First-principles data

## MnRh₃Ga₂(112̄0) surface (space group P3̄m1), 8.5 Å film
PBEsol results
net magnetization: 0.7 Bohr magnetons per atom

## Mg6SSe5 (space group C2/m)
HSE06 results
volume: 20 Å³ per atom

## MgPt6Ga (space group P4/mmm), Zn substituting for Pt (next to 4 Mg and 8 Pt), 1 in 24
rev-vdW-DF2 results
density of states within about 0.4 eV of the Fermi energy: 0.630 states/eV per atom

## Fe3Pt2Ni (space group C2/m), (010) surface, 7.9 Å film
r2SCAN results
net magnetization: 1.8 Bohr magnetons per atom

## Mn₂CoAl (space group F4̄3m)
GAM results
highest spin moment of any atom: 3.581 Bohr magnetons

## Au₂Cu(001) surface (space group I4/mmm), 11.4 Å film
HSEsol+SOC results
remark: doubtful: it includes the strain energy of another functional's geometry
surface formation energy: 1.0 J/m2

## SrPtPdO₆ (space group P312)
PBEsol results
bulk modulus B0: 97 GPa

## Ta2WMn, (100) film, about 9 Å thick ({110} on the underlying cubic axes), with Re for the outermost Mn
PBEsol results
mean nearest-neighbour distance: 2.672 Å
thickness between the outermost atoms: 6.720 Å
nearest-neighbour separation between a substitutional atom and the host film: 2.656 Å

## SrMgS₂O₈ (space group R3̄), N dopant on an O site (3-fold site), 1 in 24
DSH results
remark: doubtful
computed largest Eg near the Fermi energy: 6.007 eV

## TaCuZn2, (110) film, about 8 Å thick
rMS-RPBEl results
density of states within about 0.2 eV of the Fermi energy: 0.438 states/eV per atom

## LuBiO₄(001) surface (space group P2₁/c), 7.6 Å film
r2SCAN results
ionization potential (IP): 6.5 eV

## Sr2SiO4 (space group Fddd), (010) surface, 12.7 Å film
r²SCAN+D3(BJ)-ATM results
surface formation energy: 1.3 J/m2

## cesium magnesium iodide (CsMgI₃) (space group P6₃/mmc), (101̄0) facet, 21.1 Å film
PBEsol results
EA: 2.1 eV

## NiAgCu2 (space group R3m), (11-20) surface, 7.9 Å film
HSE06 results
remark: doubtful
workfunction: 4.1 eV

## LiAlSi₂O₆ (space group C222), neutral interstitial Al, 40-atom cell
LDA results
cell spin magnetic moment: 1 Bohr magnetons
highest spin moment of any atom: 0.344 Bohr magnetons

## NbIr (space group P4/mmm)
HSE06 results
density of states within about 0.4 eV of the Fermi energy: 0.642 states/eV per atom

## ilmenite cadmium metastannate (space group R3̄), Al dopant on a Cd site, 1 in 8
r2SCAN results
computed largest Eg near the Fermi energy: 1.693 eV
computed HOMO-LUMO gap: 0.000 eV
observed: undoped CdSnO3 (ilmenite, R-3): band gap 3.07 eV

## V₆Mo₂Mn(010) surface (space group C2/m), 4.3 Å film
PBEsol results
workfunction: 4.7 eV

## TaCo₂Al(110) surface (space group Fm3̄m), 8.3 Å film
PBEsol results
density of states within about 0.2 eV of the Fermi energy: 0.855 states/eV per atom
highest spin moment of any atom: 0.000 Bohr magnetons

## In₃AlSb₄(112̄0) surface (space group P3m1), 11.3 Å film
r2SCAN results
surface formation energy: 0.4 J/m2

## NaAlPH (space group P63mc), neutral Cu interstitial, 72-atom cell
r2SCAN results
maximum displacement of a host atom from its unrelaxed position: 0.356 Å

## Rb₂PoBr₆(111) surface (space group Fm3̄m), 18.7 Å film
HSE06 results
mean nearest-neighbour distance: 2.987 Å
height difference between the highest and lowest nuclei in the film: 15.99 Å
minimum distance between any two atoms: 2.740 Å

## YSc₂Pd₄Zn(112̄0) surface (space group R3̄m), 4.6 Å film
HSE06 results
workfunction: 3.4 eV

## TiTa₂Ge₆ (space group C222)
PBEsol results
density of states within about 0.4 eV of the Fermi energy: 0.306 states/eV per atom

## Zr4RuN2 (space group Cmcm), Hf substituting for Zr (next to 2 N and 2 Ru), 1 in 16
r2SCAN results
substitution energy: 0.0 eV

## Hf₃Zn₂(101) surface (space group P4/mmm), 6.3 Å film
HSE06 results
remark: doubtful: it includes the strain energy of another functional's geometry
surface formation energy: 2.0 J/m2

## FeCo4Ni7 (space group P-1), (001) surface, 18.0 Å film
r2SCAN results
mean nearest-neighbour distance: 2.425 Å
height difference between the highest and lowest nuclei in the film: 16.09 Å
minimum distance between any two atoms: 2.384 Å

## Cd₄ZnSe₂Te₃(010) surface (space group Imm2), 6.6 Å film
optB88-vdW results
ionization potential (IP): 5.4 eV

## Co₉Ag₇ (space group P3m1), Ni dopant on a Co site (site 8 of 9), 11.1% Ni
r2SCAN results
density of states within about 0.4 eV of the Fermi energy: 0.666 states/eV per atom
degree of spin polarisation around EF: -60.57 %
cell spin magnetic moment: 15.71 Bohr magnetons
highest spin moment of any atom: 2.034 Bohr magnetons

## Pt₃TeSSe₄ (space group P3m1), Fe dopant on a Te site, 1 in 4
rVV10 results
density of states within about 0.4 eV of the Fermi energy: 0.339 states/eV per atom
degree of spin polarisation around EF: -2.98 %
cell spin magnetic moment: 2.934 Bohr magnetons
highest spin moment of any atom: 3.034 Bohr magnetons

## IrRh₂Co₄(100) surface (space group C2/m), 4.2 Å film
PBEsol results
computed energy gap: 0.0 eV

## Ga₈As₅Sb₃ (space group Pmm2), neutral Sb vacancy defect (site 1 of 2), 32-atom cell, from the pure elements
WC results
remark: doubtful: it includes the strain energy of another functional's geometry
energy of formation: 2.5 eV